compound & space group & method & n-type Fermi-level pinning position below the conduction band edge [eV] \\
\hline
ZnInAsTe & R3m, #160 & the study of doping limits (r2SCAN, against HSE06's band edges) & -0.271 \\